When orthorhombic YCu₃Al₂ (Cmmm) is calculated with GGA-PBEsol, the average DOS within approximately ±0.4 eV of the Fermi level is 0.397 states/eV per atom.
We ran HSE06 hybrid DFT on a neutral H interstitial in Sr2Au6AgZn (C2/m) (30-atom cell) and found that its average DOS within approximately ±0.4 eV of the Fermi level is 0.284 states/eV per atom.
When rhodium on the iridium site in A15 V₃Ir (Pm-3n) (on 1 of 8 sublattice sites) is calculated with HSE06 hybrid DFT, the average DOS within approximately ±0.4 eV of the Fermi level is 0.421 states/eV per atom.
We ran TASK on La2Pt3PdSn2 (P3m1) and found that its average DOS within approximately ±0.4 eV of the Fermi level is 0.518 states/eV per atom.
We ran MVS on a neutral helium interstitial defect in tetragonal LaSnBi₂ (P4/mmm) (simulation box of 32 atoms) and found that its average DOS within approximately ±0.4 eV of the Fermi level is 0.552 states/eV per atom.
We ran OFR2 on a neutral aluminum-site vacancy in tetragonal Ti₂ZnAl (P4/mmm) (simulation box of 32 atoms) and found that its average DOS within approximately ±0.4 eV of the Fermi level is 0.972 states/eV per atom.
We ran HISS on HfZr3Pd2 (P4mm) and found that its average DOS within approximately ±0.4 eV of the Fermi level is 0.552 states/eV per atom.
We ran HSE06 hybrid DFT on trigonal BaLaPd₂Sb₂ (P-3m1) (remark: doubtful) and found that its average DOS within approximately ±0.4 eV of the Fermi level is 0.285 states/eV per atom.
We ran r2SCAN+SOC on tetragonal WPd₂Ag (P4/mmm) and found that its average DOS within approximately ±0.4 eV of the Fermi level is 0.517 states/eV per atom.
When hexagonal Au₃Ag (P6₃/mmc) is calculated with SCAN (remark: doubtful), the average DOS within approximately ±0.4 eV of the Fermi level is 0.226 states/eV per atom.
When a neutral iridium-site vacancy (next to 12 Ir) in tetragonal Ir₃Rh (P4/mmm) (simulation box of 32 atoms) is calculated with r2SCAN+SOC, the average DOS within approximately ±0.4 eV of the Fermi level is 1.035 states/eV per atom.
When ruthenium on the iron site in tetragonal molybdenum iron boride (Mo₂FeB₂) (P4/mbm) (on 1 of 6 sublattice sites) is calculated with DFT-LDA, the average DOS within approximately ±0.4 eV of the Fermi level is 0.633 states/eV per atom, the spin polarization near E_F is -21.31 %, the total magnetization of the cell is 8.69 Bohr magnetons and the largest single-site spin moment (m_max) is 1.512 Bohr magnetons.
We ran GGA-PBEsol on arsenic on the tin site (5-fold site) in triclinic Ba₃Au₈Sn₃ (P-1) (on 1 of 6 sublattice sites) and found that its average DOS within approximately ±0.4 eV of the Fermi level is 0.402 states/eV per atom.
When Cr substituting for V in WVS4 (P-3m1) (1 in 6) is calculated with r2SCAN+D3(BJ), the average DOS within approximately ±0.4 eV of the Fermi level is 0.179 states/eV per atom, the spin polarization near E_F is -61.34 %, the total magnetization of the cell is 4.843 Bohr magnetons and the largest single-site spin moment (m_max) is 2.019 Bohr magnetons.
When a neutral titanium-site vacancy (site 6 of 7) in monoclinic WTi₇Si₅Ge₃ (Pm) (simulation box of 32 atoms) is calculated with r2SCAN meta-GGA, the average DOS within approximately ±0.4 eV of the Fermi level is 0.582 states/eV per atom.
We ran GGA-PBEsol on Pd substituting for Au in MnAuZn6 (P4/mmm) (1 in 4) and found that its average DOS within approximately ±0.4 eV of the Fermi level is 0.353 states/eV per atom, its spin polarization near E_F is -18.69 %, its total magnetization of the cell is 12.14 Bohr magnetons and its largest single-site spin moment (m_max) is 2.985 Bohr magnetons.
When mercury on the indium site (site 1 of 2) in tetragonal PtPd₁₂In₃ (P4/mmm) (on 1 of 6 sublattice sites) is calculated with optB88-vdW, the average DOS within approximately ±0.4 eV of the Fermi level is 0.975 states/eV per atom.
We ran vdW-DF2 on bismuth on the selenium site in trigonal Zr₃Se₂Te₄ (P-3m1) (on 1 of 8 sublattice sites) and found that its average DOS within approximately ±0.4 eV of the Fermi level is 0.318 states/eV per atom.
When a neutral silicon-site vacancy (site 1 of 2) in rhombohedral strontium disilicide (SrSi₂) (R-3m) (simulation box of 24 atoms) is calculated with GGA-PBEsol, the average DOS within approximately ±0.4 eV of the Fermi level is 0.280 states/eV per atom.
When P substituting for N (next to 6 Ta) in Ta2MoN3 (P-6m2) (1 in 12) is calculated with HISS, the average DOS within approximately ±0.4 eV of the Fermi level is 0.222 states/eV per atom.
We ran r2SCAN+SOC on zirconium on the tungsten site (11-fold site) in monoclinic WAl₃ (C2/m) (12.5% Zr-doped) and found that its average DOS within approximately ±0.4 eV of the Fermi level is 0.264 states/eV per atom.
We ran GGA-PBEsol on orthorhombic Sr₂PdCuAs₂ (Amm2) and found that its average DOS within approximately ±0.4 eV of the Fermi level is 0.317 states/eV per atom.
When a sheet of Ta3Mo3S5NSe6 (far pair) is calculated with r2SCAN meta-GGA, the average DOS within approximately ±0.4 eV of the Fermi level is 0.465 states/eV per atom and the pair association energy (negative favors association) is -0.178 eV.
We ran HSE06 hybrid DFT on Ga substituting for Zn in Nb3Zn (Pm-3n) (1 in 8) and found that its average DOS within approximately ±0.4 eV of the Fermi level is 0.945 states/eV per atom.